crystal  space group  case  method  remark  computed band gap [eV]  measured
TaNb3P4  P1  Cm-ordered  r2SCAN  -  0.00  -
W3MoO12  Pmm2  -  HSE06@PBE  -  1.97  -
Pb3ZnS4  R-3m  2 GPa  PBE+D3  doubtful: so small a gap may close between the k-points  0.08  -
Al2AsSb  P-4m2  uniaxial strain ∥ [100]: -3%, transverse dimensions constant  HSE06  -  1.20  -
Na2SnPbI6  P4/m  -  optB88-vdW  -  1.24  -
CuPt-type GaInAs2  -  -  PBE  -  0.00  Ga0.5In0.5As (alloy, F-43m): band gap = 0.75 eV
WS2  -  sheet, +3% biaxial strain in its plane  rev-vdW-DF2  -  0.00  -
PbFCl-type CaFBr  -  -  r2SCAN+D3(BJ)  -  5.77  -